Calculated properties

ZrGeO4 (space group I41/amd) was studied in DFT-r2SCAN, where its theoretical smallest direct band-gap energy E<sub>g</sub>,dir equals 5.12 eV.